We ran r2SCAN on Sc2Pd6Be (Fm-3m) and found that its computed band gap is 0.0 eV.